{"formula": "[Ti(H₂O)₆]^3+ + HPO₄^2- = [Ti(H₂PO₄)(OH)(H₂O)₄]^+ + H₂O (aqueous)", "case": "ligand, in any protonation state: phosphate", "xc": "PBE0-D3(BJ)/SMD//B3LYP-D4 with 12 explicit outer waters", "remark": "the same calculation in ωB97M-V/SMD missed its lab check; the method's mean absolute error on like measurements is 3.3 log units", "lg K for complex formation at 25 °C": 5.7}
{"formula": "monoclinic hafnia", "case": "W in an interstitial position (Wᵢ), M_tot = 0 μ_B at q = +4, M_tot = 1 μ_B at q = +3", "xc": "HISS", "remark": "the spin is unsure; a lower electronic state was found; an unsure charge correction; such values missed their lab check", "photoluminescence linewidth at 0 K for recombination of a conduction-band electron with the defect in charge state +4 [eV]": 0.52}
{"formula": "alpha-Al2O3", "sg": "R-3c", "case": "Hg on Al's site, net spin 2 μB at charge +1 and 1 μB at charge 0", "xc": "HSE06 + one-dimensional multiphonon theory", "remark": "such values missed their lab check badly, and real capture can be far faster", "direct multiphonon hole capture cross-section at 300 K, charge state 0 [cm²]": 2.7e-17, "direct multiphonon hole capture cross-section at 150 K, charge state 0 [cm²]": 2.9e-17, "direct multiphonon hole capture cross-section at 450 K, charge state 0 [cm²]": 3.1e-17, "direct multiphonon rate coefficient for hole capture at T = 300 K into the defect with initial charge q = 0 [cm³/s]": 2.2e-10, "thermal activation energy of σ_p near 300 K, hole capture by the defect in charge state 0 [eV]": 0.00}
{"formula": "a single Ta adatom on Al(111) under 1.5% of biaxial tension", "xc": "PBEsol", "remark": "the same calculation in r2SCAN+rVV10 missed its lab check on metal adatoms; the adatom is metastable, as it's lower once it enters or rearranges the surface", "adsorption energy referenced to the isolated gas-phase atom (negative if bound) [eV]": -5.192}